Simulation summary

## ordered GeSe0.25S0.75 in P-1, No. 2, Y_Ge, ordered compound, not a random alloy, Wyckoff site 2i, 3 × S at d_avg = 2.44 Å
r²SCAN+rVV10 results
Q_Bader(Y), q = +1: 2.00 e